Computed values

RPA@r²SCAN run on monoclinic Co3NiB4 [Pm] finished: CoB–NiB mixing energy (Pnma endmembers as reference) = -13.17 meV per atom